DFT results

rock-salt hafnium(IV) carbide, neutral C_i, supercell size: 32 atoms, chemical potential limit: C-rich
functional: PBEsol
energy of formation: 3.90 eV

ZrTaCN in R3m, neutral N vacancy, 28-atom cell, from the pure elements
functional: PBE
energy of formation: 2.16 eV

Al3GaO6 in R3, neutral V_Al (site 2 of 3), 40-atom supercell, referenced to the pure elements
functional: PBEsol
energy of formation: 12.30 eV

covellite CuS in P63/mmc, neutral S vacancy (4-fold site), 36-atom cell, S-rich
functional: SevenNet-0 (machine-learned potential)
energy of formation: 1.07 eV

BiLa4Sb3 in Pm-3m, neutral Bi_Sb, 32-atom supercell, referenced to the pure elements
functional: PET-MAD-S 1.6 (machine-learned potential)
energy of formation: 0.46 eV

Ti4InAlC2 in P-6m2, neutral Ti vacancy (site 2 of 2), 32-atom cell, from the pure elements
functional: PET-OMat-S (machine-learned potential)
energy of formation: 4.63 eV

Ga3P2As in P1, neutral P vacancy (site 1 of 4), 24-atom cell, from the pure elements
functional: PBEsol
energy of formation: 2.84 eV

Ga4Se3S in P3m1, neutral V_Se (site 1 of 3), 32-atom supercell, referenced to the pure elements
functional: vdW-DF-cx
remark: doubtful: it includes the strain energy of another functional's geometry
energy of formation: 2.81 eV

Si2GeSn in R3m, neutral V_Sn, 52-atom supercell, referenced to the pure elements
functional: PBE
energy of formation: 1.29 eV

In2RuLi in Fm-3m, neutral V_Li, 32-atom supercell, referenced to the pure elements
functional: PET-OMat-S (machine-learned potential)
energy of formation: 0.74 eV

Zn5Mg3O8 in P3m1, neutral V_Mg (site 3 of 3), 48-atom supercell, referenced to the pure elements
functional: PBEsol
energy of formation: 8.46 eV

SnW2TaSe3S5 in P3m1, neutral V_Se (next to 3 Ta), 48-atom supercell, referenced to the pure elements
functional: r²SCAN
remark: doubtful: it includes the strain energy of another functional's geometry
energy of formation: 2.13 eV

GaInS2 in P-6m2, neutral In_Ga, 32-atom supercell, referenced to the pure elements
functional: PBE+D3(BJ)
energy of formation: 0.27 eV

GaInS3 in R3c, neutral V_In, 30-atom supercell, referenced to the pure elements
functional: PBE
energy of formation: 4.84 eV

GaAl3P4 in P-43m, neutral Al_P, 32-atom supercell, referenced to the pure elements
functional: MACE-MPA-0 (machine-learned potential)
energy of formation: 2.82 eV

GaBPAs in R3m, neutral B_P, 28-atom supercell, referenced to the pure elements
functional: LDA
remark: doubtful: it includes the strain energy of another functional's geometry
energy of formation: 2.20 eV

TlPd5As in P4/mmm, neutral Tl_Pd (12-fold site), 28-atom supercell, referenced to the pure elements
functional: LDA
remark: doubtful: it includes the strain energy of another functional's geometry
energy of formation: 1.22 eV

Au2SrO4 in I4_1/a, neutral V_Sr, 28-atom supercell, referenced to the pure elements
functional: optB88-vdW
remark: doubtful: it includes the strain energy of another functional's geometry
energy of formation: 10.83 eV

Ga4InP3As2 in Cm, neutral V_Ga (site 3 of 4), 30-atom supercell, referenced to the pure elements
functional: WC
remark: doubtful: it includes the strain energy of another functional's geometry
energy of formation: 3.37 eV

NbSnSe4 in P-3m1, neutral Se vacancy (next to 3 Sn), 24-atom cell, from the pure elements
functional: r2SCAN+D3(BJ)
energy of formation: 1.61 eV

rock-salt lead monotelluride, neutral V_Te, supercell size: 32 atoms, chemical potential limit: Te-rich
functional: PBEsol
energy of formation: 2.10 eV

TiNb2MoSi8 in C222, neutral Si vacancy (next to 1 Mo, 2 Nb, 9 Si and 2 Ti), 24-atom cell, from the pure elements
functional: r²SCAN
energy of formation: 1.67 eV

hafnium titanate (HfTiO4) in I-4m2, neutral V_Hf, 30-atom supercell, referenced to the pure elements
functional: MACE-MPA-0 (machine-learned potential)
energy of formation: 15.85 eV

Ti3Sr2BaO9 in P-3m1, neutral V_O (site 1 of 2), 30-atom supercell, referenced to the pure elements
functional: r²SCAN
energy of formation: 5.82 eV